monoclinic HfO<sub>2</sub> (P2<sub>1</sub>/c, no. 14), N<sub>i</sub> defect, charge +1, C1 symmetry, local vibrational mode: the only one; DFT-r2SCAN (remark: its lab check passed, but had no case like this); harmonic vibrational wavenumber: 872 1/cm; harmonic frequency ω with nitrogen-15 substituted for the defect's nitrogen-14 atom: 858 1/cm; ω<sub>harm</sub> (¹⁶O→¹⁸O, one O at 1.46 Å from defect N): 857 1/cm
OH-terminated α-cristobalite SiO<sub>2</sub>(101) bearing 4.9 single Si–OH groups per square nanometer, C atom (in C5H15N2Si; bonded to 3 H and N; one of 4 alike) of the adsorbed product of the step O-H* + SiMe2(NMe2)2 → O-SiMe(NMe2)2* + CH4, coverage = 0.61/nm2; r²SCAN ΔSCF on r²SCAN+rVV10 geometries (remark: its lab check passed, but had no case like this; the product may have lower forms); C 1s core-electron binding energy (CEBE) from the adsorbate-free substrate's vacuum level on a scale anchored to one measured line: 291.10 eV